r2SCAN meta-GGA predicts that an In atom (bonded to 5 O; 3.82 Å from the defect) at an O vacancy (charge +2; the missing O was bonded to 2 In and 1 Ga; nearest metals In at 2.4 Å, In at 2.5 Å, Ga at 2.9 Å, Ga at 3.0 Å and Zn at 3.1 Å) in low-density amorphous InGaZnO₄ (5.53 g/cm³) (remark: such values missed their lab check, which had only other elements; a learned potential made the glass; the sign means little, as η is near 1) has a C_Q(¹¹⁵In) of -188 MHz and an asymmetry parameter η of the electric field gradient tensor of 0.90.